DFT results

HSEsol predicts that InGaNAs [Cm, no. 8] has a density of states within about 0.4 eV of the Fermi level of 0.079 states/eV per atom.
HSE06 predicts that Au₂Al [Cmc2₁, no. 36] has a computed band gap of 0.00 eV. When Au2Al (phase not stated) is measured, the band gap is 0 eV (metallic, no gap).
PET-OMat-S (machine-learned potential) gives a neutral Mg-on-Zn antisite in Mg₂CoZn₃ [R-3m, no. 166] (24-atom host supercell, chemical potentials taken from the elemental phases) a defect formation energy of 0.63 eV.
PBEsol gives the neutral Se self-interstitial in Hg₆SSe₅ [Cm, no. 8] (24-atom host supercell, chemical potentials taken from the elemental phases) a defect formation energy of 1.08 eV.
PBEsol predicts that neutral interstitial N in Cu₅Ge [R32, no. 155] (24-atom host supercell, Cu-rich regime) (remark: doubtful: two programs disagree under PBEsol) has a defect formation energy of 2.08 eV.
r2SCAN gives a K₂OsO₂Cl₄(101) slab [I4/mmm, no. 139] (film 21.7 angstroms in thickness) an ionization energy of 6.33 eV.
r2SCAN+D3(BJ) predicts that Pb at the Si position in 1T-silicon ditelluride (site fraction 1/9) has a density of states within about 0.4 eV of the Fermi level of 0.407 states/eV per atom.
LDA gives Mn₃FeC₄ [Pmm2, no. 25] (remark: doubtful: it includes the strain energy of another functional's geometry) an energy of formation of 0.31 eV/atom.
r2SCAN gives Cd at the Ti position in A15 Ti₃Pt (Cd doping level: 4.17%) a lattice constant a of 5.033 Å, a mean distance from the doped site to its 14 nearest neighbours of 2.959 Å and a change in volume per atom of 0.647 %.
HISS gives a Li₂Nb₂Se₃S(11-20) slab [P3m1, no. 156] (film 6.9 angstroms in thickness) an electron affinity of 4.15 eV.
optPBE-vdW gives ScPdNi₄ [F-43m, no. 216] a density of states within about 0.4 eV of the Fermi level of 1.349 states/eV per atom.
r2SCAN-L gives AlB2-type titanium diboride a density of states within about 0.4 eV of the Fermi level of 0.142 states/eV per atom.
vdW-DF3-opt2 gives SrAlNbO₅ [C2/c, no. 15] a computed band gap of 3.35 eV.
r2SCAN predicts that a NbV₅(10-10) slab [P-3m1, no. 164] (film 7.4 angstroms in thickness) has a mean distance to the nearest neighbour of 2.424 Å, a distance between the film's outermost nuclei of 5.847 Å and a shortest distance between two atoms of 2.306 Å.
TM predicts that Si at the Al position in MgLaPt₄Al₂ [R-3m, no. 166] (site fraction 1/8) (remark: doubtful: it includes the strain energy of another functional's geometry) has a substitution energy of 0.33 eV.
PBEsol predicts that Co₂Ni₃Al₅ [C2/m, no. 12] has a density of states within about 0.4 eV of the Fermi level of 0.591 states/eV per atom.